First-principles data

Ga6NSb2PAs2 [Pm]; PET-OMAD-S (machine-learned potential) (remark: doubtful: the cell and its end members may not have kept one structure); ΔH_mix relative to Ga6NP3As2 (Pm) and Ga6NSb3As2 (Pm) 23.96 meV/atom